Calculated properties

compound & space group & system & theory & remark & result \\
\hline
Cl on O's site in amorphous In-Ga-Zn oxide (In:Ga:Zn = 5:1:6) & - & mean over sites & DFT-HSE06 & a learned potential made the glass; not checked against measurements; some of the neutral vacancies are shallow in r2SCAN, and may ionise in a larger cell & Fermi level, counted upwards from the conduction band minimum, at which the ion takes two electrons and parts into a neutral O vacancy and a distant ion (charge +1) 0.62 eV \\
antiferrodistortive strontium titanate & - & H at an interstitial site complexed with substitutional Mg on the Ti site, charge 0, spin 1/2, about C1 symmetry, nucleus: O with 2 Ti at 1.92 to 2.05 Å and 2 Sr at 2.66 to 2.69 Å, 2.55 Å from the atom with the most spin & DFT-HSE06 & this charge is never the stable one; some of the distortion may be the host's own & smallest-magnitude principal value of the ¹⁷O hyperfine tensor 1.62 MHz; intermediate-magnitude principal value of the ¹⁷O hyperfine tensor 2.14 MHz; principal component of A(¹⁷O) with the largest absolute value -67.7 MHz; core contribution to the ¹⁷O Fermi contact term 20.3 MHz \\
W(110), with half a layer of O in threefold hollows (2×1) & - & band of the Hf-Cl stretch of Cl bonded to Hf and W (mixed with the W-O stretch of O bonded to Hf and two W; one mode per cell) at the reacting site after the step HfCl4 → HfCl3* + Cl*, 1.1 nm² cell & r2SCAN+rVV10 & such values missed their lab check in r2SCAN+rVV10; the product may have lower forms & wave number (harmonic) 308 cm-1 \\
a-InGaZnO (In:Ga:Zn = 2:3:1) & - & O atom (bonded to 3 Ga; 3.36 Å from the defect) at interstitial H (charge +1; as a hydroxyl; nearest metals Ga at 2.3 Å, Ga at 2.5 Å, Ga at 2.5 Å, Ga at 2.9 Å and Zn at 3.0 Å) & HSE06 on r2SCAN geometries & such values missed their lab check; a learned potential made the glass; includes a lasting rearrangement of the glass & ¹⁷O QCC (C_Q) 4.42 MHz \\
bare AlN(10-10) & - & Hf atom (in C9H24HfN3; bonded to 3 N, and to 2 N of the surface) of reacted Hf(NEtMe)4 (split into C9H24HfN3 (on Al and N) and C3H8N (on Al)), coverage 0.59 per nm² & r2SCAN ΔSCF on r2SCAN+rVV10 geometries & not checked against measurements; other products may be lower; less sure for a transition metal in a compound & Hf 4f7/2 binding energy shift relative to Hf bonded to 4 N in gas-phase Hf(NEtMe)4 1.15 eV; ΔBE_initial(Hf 4f7/2) vs. Hf bonded to 4 N in gaseous Hf(NEtMe)4 2.40 eV; final-state (screening) contribution to the Hf 4f7/2 core-level shift relative to Hf bonded to 4 N in gaseous Hf(NEtMe)4 -1.25 eV \\
HfZrO4 & Pc & C on O's site next to interstitial H, on the O site with 1 Hf + 2 Zr neighbours at a mean 2.11 Å, net spin 0 μB at charge +1 and 1 μB at charge 0 & DD-r2SCAN & a lower electronic state was found; one charge is never the lowest (negative U); one vibration describes it poorly; such values missed their lab check & Huang–Rhys factor for lattice relaxation after the charge-state change 0 → +1, evaluated in charge state +1 38; effective vibrational energy ħΩ of the charge +1 state along the +1/0 configuration coordinate 65 meV; effective vibrational energy ħΩ of the charge 0 state along the +1/0 configuration coordinate 38 meV \\
interstitial Na near the a-SiO$_{2}$/a-InGaZnO$_{4}$ interface & - & 1.7 Å into the amorphous SiO2 from interface 2, bonded to 5 O at charge +1, Fermi level at the VBM of amorphous InGaZnO4, against bcc Na & HISS & one site in one model; a hybrid's energy for a metal is a doubtful reference; not checked against measurements & formation energy of the defect with charge q = +1 -5.49 eV \\
gas-phase protolysis Ti(CH3)2Cp2 + HCl → Ti(CH3)Cp2Cl + CH4 & - & - & PW6B95-D3(BJ)//ωB97X-D3(BJ) & the same calculation in ωB97M-V missed its lab check on activation energies & H(TS) − H(separated reactants) at 298 K on the singlet (S = 0) surface 2.8 kJ/mol \\
near-interface C dangling bond (three C–Si back bonds) in Al$_{2}$O$_{3}$/4H-SiC(0001) after Cl addition & - & depth 1.1 Å in the 4H-SiC, Al$_{2}$O$_{3}$ on C-face (000$\bar{1}$), interface 2 & HISS & one site in one model; a lower structure may be missing; the passivant also bonds to other atoms; the passivant doesn't stay bonded at the defect; the defect moves or rebonds away from this site; its depth differs with its charge; the same calculation in HSE06 missed its lab check & ε(0/-1) − E$_{VBM}$, 4H-SiC 0.79 eV \\
perovskite BaTiO3 with 2 Gd for Ba and 1 Ba vacancy in 8 formula units & - & lowest arrangement found, stress-free, space group P4mm, pseudocubic axes a ≤ b ≤ c & DFT-PBEsol & the same calculation in r2SCAN+rVV10 missed its lab check; functionals give different forms of the perovskite cell; the cell is polar, so this may be a frozen ferroelectric's response & a-axis soft-mode frequency 184 cm-1; wavenumber of the soft transverse optical phonon polarised along b 184 cm-1; soft-mode wavenumber along c 169 cm-1; soft-mode fraction of the ionic dielectric constant along a 0.29; Δε$_{soft}$/ε$_{ion}$ along b 0.29; relative contribution of the soft mode to the lattice dielectric constant along c 0.27 \\
gaseous Fe(acac)3 & - & name: tris(acetylacetonato)iron & G0W0@ωB97X-D3(BJ)//ωB97X-D3(BJ) & not checked against measurements & binding energy of occupied level 1, counted from the highest, with levels of like energy grouped 8.4 eV; binding energy of occupied level 2, counted from the highest, with levels of like energy grouped 8.9 eV; binding energy of occupied level 3, counted from the highest, with levels of like energy grouped 9.2 eV; binding energy of occupied level 4, counted from the highest, with levels of like energy grouped 9.7 eV; binding energy of occupied level 5, counted from the highest, with levels of like energy grouped 10.6 eV; binding energy of occupied level 6, counted from the highest, with levels of like energy grouped 10.9 eV \\
thermal ALD of Rh on Rh(111) from [RhCl(CO)2]2, then (CH3)3CNH2 & - & doses: 10 Pa for 2 s then 100 Pa for 10 s, with 5 s purges & a mean-field microkinetic model on rev-vdW-DF2 (worse than guessing on published processes) & this model missed its lab check; the model has no sink for the precursor's carbon, so any that stays limits growth; no growth of Rh; that may be false, as this functional puts deposition too far uphill & net growth per cycle of rhodium at a deposition temperature of 200 °C 0.013 atoms/nm² \\
amorphous ZnSnO3 & - & reaction Zn-O + H2O → Zn-OH + H-O of one molecule with one Zn-O bond, at one 1.98 Å bond picked for a low product, with the attacked Zn bonded to 5 O, and the leaving O to 2 Zn and 2 Sn at angles of 94°, 102° and 108° to the bond, before the molecule comes & r2SCAN+rVV10 & a learned potential made the glass & Bader charge on the attacked Zn atom 1.31 e; q$_{Bader}$(leaving O) -1.26 e \\
magnesium oxide & - & H at an interstitial site complexed with substitutional Ga on the Mg site, charge +1, spin 1/2, about C4v symmetry, nucleus: Mg with 6 O at 1.93 to 2.12 Å, 2.97 Å from the atom with the most spin & DD-PBE0 on HSE06 geometries & this charge is never the stable one & ²⁵Mg nuclear quadrupole coupling constant -6.80 MHz; atomic spin population (Voronoi partitioning) 0.013 electrons \\
diffusion of the pair of substitutional Si and a vacancy on Al sites along the Σ3 (112)[1-10] symmetric tilt grain boundary in L12 Al3Sc & - & - & DFT-r2SCAN & not checked against measurements & defect segregation energy with respect to bulk Al$_{3}$Sc (negative = bound) -0.94 eV \\
the aqueous cleavage of the Si-C bond of SiF3-CH2OH (a cluster model of a low-k film, as made or after a plasma) by F⁻ & - & 3 further explicit waters, etchant at 1 mol/L, associative path & ωB97M-V/SMD//B3LYP-D4 & this method missed its lab check; no saddle was found, so a constrained structure stands in for it & ΔE‡_el (separated reactants → TS1, Si-F bond formation) -40.0 kJ/mol \\
an extra B atom in amorphous Ti35Si22N43 & - & in one cell, at the most stable site, with nearby atoms N 1.46, Ti 2.08, Ti 2.37, Ti 2.47 Å away & DFT-r2SCAN & a most stable site has a host atom moved to another place, and a lower one may have been missed; a learned potential made the glass & B vibrational frequency (frozen host, lowest of three modes) 416 cm-1; B local vibrational mode (LVM) frequency (middle of three, fixed host) 500 cm-1; B vib. freq. (highest of 3, fixed host) 903 cm-1 \\
surface reaction SiH$_{3}$N(CH$_{3}$)$_{2}$* → N(CH$_{3}$)$_{2}$* + SiH$_{3}$* over Si-terminated C54-phase TiSi$_{2}$(111) pre-covered by 17.6 Ti atoms per square nanometre & - & supercell area of 1.36 nm² & harmonic transition-state theory on rev-vdW-DF2 & this method missed its lab check on clean surfaces' barriers; the program warned about an electronic state; an adsorbed state may be short-lived; it may split as it lands; may be too fast, as any rise to the separated fragments isn't counted & log10 k$_{fwd}$ (s⁻¹) at 200 °C 11.3; log10 k$_{fwd}$ (s⁻¹) at 300 °C 11.6; log10 k$_{fwd}$ (s⁻¹) at 400 °C 11.9 \\
F-doped 2H-MoS$_{2}$ (P63/mmc, 6.25% of S sites substituted, 2.3×10²¹ cm⁻³) & - & bulk vdW solid, neutral dopant array, undoped-host lattice parameters from r2SCAN+rVV10, site point group m, SOC off & HSE06 on r2SCAN+rVV10 geometries & not checked against measurements; another form is close in energy, and other methods may prefer it & magnetic moment per dopant atom 1 μB; F magnetic moment 0.05 μB; magnetization on the sites adjacent to F 0.96 μB \\
amorphous Ga-Zn oxide (Ga:Zn = 1:2) & - & O atom (bonded to 4 Zn; 2.96 Å from the defect) at an O vacancy (charge 0; the missing O was bonded to 1 Ga and 3 Zn; nearest metals Zn at 1.6 Å, Zn at 1.7 Å, Ga at 1.8 Å, Zn at 2.3 Å and Zn at 3.5 Å) & DFT-r2SCAN & not checked against measurements; a learned potential made the glass; with the core hole its sign may differ & initial-state O 1s core-level shift (CLS) from the mean O binding energy in the defect-free film -0.08 eV; change in the atom's initial-state O 1s binding energy on introducing the defect -0.01 eV \\
reaction Co(tmeda)Cl2(g) + 2 AlH3(N(CH3)3)(g) → Co(s) + 2 AlCl(g) + CH3N(CH3)CHCHN(CH3)CH3(g) + 2 N(CH3)3(g) + 4 H2(g) & - & tmeda: tetramethylethylenediamine & ωB97M(2) with measured sublimation enthalpies & the same calculation in ωB97M-V missed its lab check & enthalpy of reaction at 298 K 3.69 eV \\
InGaAs$_{2}$ & - & primary Ga recoil, CuAu-ordered zinc blende, 4 As nearest neighbours, 144-atom supercell at 0 K, recoil along [0.79 -1 -0.08], 30° from the nearest bond direction, impact parameter 0.6 Å to the Ga atom 4.1 Å ahead, single trajectory, 13.1 eV recoil energy & r2SCAN molecular dynamics & - & recoil atom displacement after 653.31 fs 4.32 Å; recoil atom displacement after 975.81 fs 4.18 Å \\
[Ta(C$_{6}$H$_{10}$NO$_{4}$)(OH)$_{2}$(H$_{2}$O)](aq) & - & pentagonal bipyramidal, singlet, ligand bound by 2 alcohol O, 1 amine N and 1 carboxyl O; ligand, in any protonation state: bicinate & ωB97M-V/SMD//B3LYP-D4 with 12 explicit outer waters & - & net intrinsic atomic orbital charge of the outer-sphere water molecules -0.14 e \\
bare (10$\bar{1}$0) facet of hexagonal wurtzite ZnO & - & surface O atom (bonded to 2 Zn, and to Mo of the adsorbate; level with the adsorbate-free surface's top heavy atom) beside intact adsorbed MoF6, adsorption density 0.75 nm⁻² & PBEsol ΔSCF on r2SCAN+rVV10 geometries & its lab check passed, but had no case like this; at best metastable, as a reacted form is lower; a bond of the surface opens; less sure, as electrons probably drifted into a level that the hole pulls down & E$_{B}$(O 1s) (adsorbate-free surface E$_{vac}$ = 0, calibrated to one experimental line) 536.70 eV; ΔE$_{B}$(O 1s) relative to the substrate line 1.09 eV \\
a-InGaZnO (In:Ga:Zn = 10:1:1) & - & O atom (bonded to 3 In and 1 Ga; to 2 In and 1 Ga without the defect; 3.26 Å from the defect) at interstitial H (charge -1; as a hydroxyl; nearest metals In at 2.7 Å, In at 2.8 Å, In at 2.8 Å, In at 3.0 Å and In at 3.0 Å) & DFT-r2SCAN & such values missed their lab check; a learned potential made the glass; metals trap two of the electrons, and in HSE06 such forms are almost never as stable as charge +1; includes a lasting rearrangement of the glass & ¹⁷O QCC (C_Q) 2.81 MHz; η$_{Q}$ 0.78 \\
scandium at the coincidence-lattice interface between the (001) faces of Mo and TiN & - & 0.79 nm² of interface per solute atom, surface cell ratio 8:9, relative rotation 45°, residual TiN strain -0.7% / -0.7% & DFT-PBEsol & not checked against measurements; an idealized interface, with no sites tried inside the TiN & segregation energy at the most stable site, relative to a substitutional site in bulk Mo (negative = favorable segregation) -1.24 eV \\
2H-molybdenum diselenide & #194 & substitutional Ce on the Mo site & r2SCAN+rVV10 with HSE06 band edges & less sure for a partly filled d or f shell; not checked against measurements & (0/-1) acceptor level above the valence band 0.26 eV; (0/-1) acceptor level below the conduction band 1.13 eV; (-1/-2) double acceptor level above the valence band 0.72 eV; (-1/-2) double acceptor level below the conduction band 0.68 eV \\
amorphous indium gallium oxide (3:1 In:Ga) with one O replaced by F & - & fluorine incorporated as fluoride, binding gallium at 1.95 Å and two indium atoms at 2.27 and 2.36 Å, defect charge +1 & DFT-r2SCAN & a learned potential made the glass & largest harmonic vibrational wavenumber with only the defect atoms free to move 392 cm-1; q$_{Bader}$ of that F -0.80 e \\
single N atom inserted into amorphous Ta$_{50}$N$_{32}$O$_{18}$ & - & mean across simulation boxes, uncorrected for zero-point motion & RPBE on rescaled r2SCAN geometries & not checked against measurements; a site's energy may be too low, if the glass itself settled; a most stable site has a host atom moved to another place, and a lower one may have been missed; a cell of the glass isn't fully settled; the settled glass's own saddles weren't calculated, which makes the barrier unsure; an unconverged hop may be higher; exchange with the host's own atoms wasn't searched, and may be easier; for H in metallic glasses such barriers are mostly above the measured ones; a learned potential made the glass & energy barrier to diffusion E$_{diff}$ 2.46 eV \\
tantalum hemicarbide & #164 & Be impurity, rich limits from the elemental reference phases or the onset of spontaneous vacancy formation, neglecting secondary compound phases & PBEsol on r2SCAN geometries & the same calculation in r2SCAN missed its lab check & Ta-rich equilibrium activation enthalpy of diffusion via V_Ta, with its most stable site as the zero of energy 9.88 eV; Q (V_Ta mechanism, equilibrium, C-rich, from the most stable site) 7.80 eV \\
reaction Cu(acac)2* → Cu(acac)* + acac* on Al-terminated θ-CuAl2(001) & - & acac: acetylacetonate & rev-vdW-DF2 & the saddle has no imaginary mode on a rigid slab; the surface itself rearranges; it probably has a faster way to split; an earlier saddle may be higher & ZPVE correction to the forward barrier height -0.02 eV \\
amorphous In-Ga-Zn oxide (In:Ga:Zn = 1:2:1) & - & Ga atom (bonded to 4 O; 3.05 Å from the defect) at an O vacancy holding one H (charge +1; as H on metal; the missing O was bonded to 1 In and 2 Zn; nearest metals Zn at 1.9 Å, In at 1.9 Å, Zn at 1.9 Å, Ga at 3.5 Å and Ga at 3.7 Å) & HSE06 on r2SCAN geometries & such values missed their lab check; a learned potential made the glass; includes a lasting rearrangement of the glass; the sign means little, as η is near 1 & ⁷¹Ga quadrupolar coupling constant C_Q -21.0 MHz \\